Computed values

Within r2SCAN-D4//ωB97X-D3(BJ), gaseous (SiF3)2O (name: hexafluorodisiloxane) is found to have an AIE of 12.89 eV.
gaseous (CH3)2CHNNNH was studied in ωB97M-V//ωB97X-D3(BJ) (remark: not checked against measurements), where its AIE equals 7.14 eV.
gaseous FeBr(CO)4 (name: bromotetracarbonyliron) was studied in ωB97M-V//ωB97X-D3(BJ) (remark: not checked against measurements; a ground state's spin is unsure), where its AIE equals 7.91 eV.
Within ωB97M-V//ωB97X-D3(BJ), gaseous GaH2(thf) (name: dihydrido(tetrahydrofuran)gallium) (remark: not checked against measurements) is found to have an AIE of 5.19 eV.
gaseous ReH2 (name: rhenium dihydride) was studied in B2GP-PLYP-D3(BJ)//ωB97X-D3(BJ) (remark: not checked against measurements; a ground state's spin is unsure), where its AIE equals 7.48 eV, its E(neutral) − E(anion) with both at the neutral equilibrium geometry equals 1.33 eV and its adiabatic electron affinity (EA_a) equals 1.42 eV.
gaseous CF3CH(O)CF3 was studied in ωB97M-V//ωB97X-D3(BJ) (remark: not checked against measurements), where its adiabatic ionisation energy to the rearranged cation equals 8.10 eV.
gaseous WCl5(OEt) (name: pentachloro(ethoxo)tungsten) was studied in r2SCAN-D4//ωB97X-D3(BJ) (remark: not checked against measurements; the ion is at best metastable), where its AIE equals 9.52 eV.
Within r2SCAN-D4//ωB97X-D3(BJ), gaseous CH2CN (name: cyanomethyl radical) is found to have an AIE of 10.45 eV.
Within ωB97M-V//ωB97X-D3(BJ), gaseous GaCl2(OMe2) (name: dichloro(dimethyl ether)gallium) (remark: not checked against measurements) is found to have an AIE of 6.56 eV.
Within r2SCAN-D4//ωB97X-D3(BJ), gaseous [AlI3]2 (name: aluminium triiodide dimer) (remark: not checked against measurements) is found to have an adiabatic ionisation energy to the rearranged cation of 8.35 eV, an E(neutral) − E(anion) with both at the neutral equilibrium geometry of 0.91 eV, an adiabatic electron affinity (rearranged anion) of 2.45 eV and a VDE of the anion after isomerisation of 4.16 eV.
gaseous hfac (name: the neutral radical of the hexafluoroacetylacetonato ligand) was studied in PBE0-D3(BJ)//ωB97X-D3(BJ) (remark: not checked against measurements; the ion is at best metastable), where its adiabatic ionisation energy to the rearranged cation equals 10.04 eV.
gaseous CHBrI (name: bromoiodomethyl radical) was studied in ωB97M-V//ωB97X-D3(BJ), where its AIE equals 7.92 eV.
Within r2SCAN-D4//ωB97X-D3(BJ), gaseous GaCl (name: gallium monochloride) (remark: not checked against measurements) is found to have an AIE of 9.83 eV, an adiabatic electron affinity (EA_a) of 0.32 eV and a negative-ion vertical detachment energy of 0.44 eV.
gaseous GeH3F (name: fluorogermane) was studied in CCSD(T)//ωB97X-D3(BJ) (remark: not checked against measurements), where its adiabatic ionisation energy to the rearranged cation equals 10.25 eV.
gaseous NiCl2(py) (name: dichloro(pyridine)nickel) was studied in r2SCAN-D4//ωB97X-D3(BJ) (remark: not checked against measurements; a ground state's spin is unsure), where its AIE equals 9.31 eV.
gaseous Co(NO)(PH3) (name: nitrosyl(phosphine)cobalt) was studied in ωB97M-V//ωB97X-D3(BJ) (remark: not checked against measurements; spin-contaminated; a ground state's spin is unsure), where its AIE equals 6.35 eV.
Within PBE0-D3(BJ)//ωB97X-D3(BJ), gaseous Zn(NiPr2) (name: (diisopropylamido)zinc) (remark: not checked against measurements; a ground state's spin is unsure; the ion is at best metastable) is found to have an AIE of 6.81 eV.
Within r2SCAN-D4//ωB97X-D3(BJ), gaseous GaMe2(NH2) (name: amidodimethylgallium) (remark: not checked against measurements) is found to have an AIE of 8.38 eV.
gaseous Zn(NHMe) (name: (methylamido)zinc) was studied in CCSD(T)//ωB97X-D3(BJ) (remark: not checked against measurements; a ground state's spin is unsure; spin-contaminated; the ion is at best metastable), where its AIE equals 7.72 eV.
gaseous AlHMe (name: hydrido(methyl)aluminium) was studied in ωB97M-V//ωB97X-D3(BJ), where its AIE equals 6.45 eV.
gaseous GaMe2(CH2tBu) (name: dimethyl(neopentyl)gallium) was studied in ωB97M-V//ωB97X-D3(BJ) (remark: not checked against measurements), where its AIE equals 8.03 eV.
gaseous CH3CFCF3 was studied in ωB97M-V//ωB97X-D3(BJ) (remark: not checked against measurements), where its AIE equals 8.44 eV.
Within ωB97M-V//ωB97X-D3(BJ), gaseous SbCl(OEt) (name: chloro(ethoxo)antimony) (remark: not checked against measurements) is found to have an AIE of 7.53 eV.
gaseous CClBr2 (name: dibromochloromethyl radical) was studied in B2GP-PLYP-D3(BJ)//ωB97X-D3(BJ), where its AIE equals 7.82 eV.